DFT results

| Compound | Space group | Case | Functional | Remark | Result |
|---|---|---|---|---|---|
| Nb3Pd2 | I4/mmm | biaxially strained by -3% in the (001) plane | r2SCAN | without LO-TO splitting | highest zone-center phonon 233 cm-1 |
| VRh | Cmmm | under uniaxial strain of +1.6% in the [001] direction, other dimensions fixed | r2SCAN | without LO-TO splitting | highest zone-center phonon 323 cm-1 |
| In4GaBP6 | C222 | - | HSE06 | - | electron effective mass 0.14 m_e |
| monoclinic AlNbO4 | C2/m | - | r2SCAN | - | elastic Debye temperature 642.9 K |
| La2CuZnAl6 | P4mm | - | r2SCAN | - | resistivity at 300 K 18.8 μΩ cm |
| Rb2NaLiZn2Se4 | C222 | - | optB88-vdW | - | electron effective mass 0.18 m_e |
| LaAgCdP2 | P3m1 | - | HSE06 | - | calculated smallest direct gap 1.533 eV; hole mass (harmonic mean over directions) 0.243 m_e |
| RbAgH2I4 | I222 | - | r2SCAN | - | electron effective mass 0.34 m_e |
| NaLiCs2S2 | C2/m | - | PBEsol | - | calculated band gap 1.91 eV |
| Na2TaNbO6 | Imm2 | - | HISS | - | calculated smallest direct gap 4.346 eV |
| TaRu3 | P63/mmc | - | HSE06 | - | lowest optical phonon at the zone centre (negative if imaginary) 66.98 cm⁻¹ |
| NbCu | P2/m | - | PET-OMat-S (machine-learned potential) | - | volume 15.1 Å³/atom |
| CrPt2Ni2 | C2/m | - | PBEsol | not the ground state | lowest optical phonon at the zone centre (negative if imaginary) 140.4 cm⁻¹ |
| Na2H2ClF3 | Pm | - | HSE06 | - | volume 15.0 Å³/atom |
| PbSnSSe | R3m | pressurized to 2 GPa | PBEsol | - | volume 25.2 Å³/atom |
| ordered CaS0.75Se0.25 | P4/mmm | pressurized to 1.5 GPa | WC | - | volume 22.6 Å³/atom |
| Co2NiCu3Sn6 | R-3 | at 4 GPa | r2SCAN | - | lattice constant a 6.870 Å; lattice constant c 15.01 Å; density 8.767 g/cm³; mean distance to the nearest neighbour 2.525 Å; shortest distance from Sn to its first shell of neighbours 2.553 Å; longest distance from Sn to its first shell of neighbours 2.671 Å |
| LiHfRhSn | F-43m | - | LDA | - | calculated band gap 1.46 eV |
| ordered Sn0.25Ge0.375Si0.375 | Pm | - | LDA | doubtful: the gap is so narrow that the bands may be crossed or inverted | calculated band gap 0.02 eV |
| Ag2CdZrS4 | I-42m | -1% biaxial strain in the (100) plane | HSE06 | - | calculated band gap 2.30 eV |
| CaAu5 | F-43m | - | HISS+SOC | - | density of states within about 0.4 eV of the Fermi level 0.291 states/eV per atom |
| Sr2MgSb2 | Cmc2_1 | -0.8% [001] uniaxial strain | PET-MAD-S 1.6 (machine-learned potential) | - | volume 34.0 Å³/atom |
| Nb6Pt3CuNi2 | C2/m | pressurized to 20 GPa | LDA | - | calculated band gap 0.00 eV |
| Ti2Mo2N3 | I4/mmm | - | HSE06 | - | elastic constant C33 677.3 GPa; elastic constant C44 143.2 GPa; Poisson's ratio (Hill average) 0.250; longitudinal speed of sound in a polycrystal 8.795 km/s; transverse speed of sound in a polycrystal 5.079 km/s; elastic Debye temperature 767.6 K |
| IrGe2 | Pnnm | - | HSE06 | - | density of states within about 0.2 eV of the Fermi level 0.290 states/eV per atom |
| Zr3S4Se2 | P3m1 | - | HISS+SOC | - | calculated smallest direct gap 2.116 eV |
| Cs2VMnF6 | Fm-3m | - | PBEsol+U | - | lowest optical phonon at the zone centre (negative if imaginary) 81.45 cm⁻¹ |
| Ba2ZnSeO6 | Fm-3m | biaxially strained by -1.2% in the (001) plane | B1WC | - | calculated band gap 1.25 eV |
| YTaO4 | I-4m2 | keeping the ScTaO4 lattice | HSE06 | - | mean distance to the nearest neighbour 1.956 Å; mean distance from the Y site to its 6 nearest neighbours 2.160 Å |
| PH2F3 | Cmcm | pressurized to 0.5 GPa | PBEsol+D3 | - | lowest optical phonon at the zone centre (negative if imaginary) 22.85 cm⁻¹ |
| GeSi4C | Cm | - | r2SCAN | - | volume 16.8 Å³/atom |
| B2 RhAl | Pm-3m | - | LDA | - | density of states within about 0.2 eV of the Fermi level 0.284 states/eV per atom; mean Fermi velocity 5.551 10⁵ m/s; Drude plasma energy (mean over directions) 5.020 eV; resistivity times mean free path, ρλ (mean over directions) 16.58 10⁻¹⁶ Ω m² |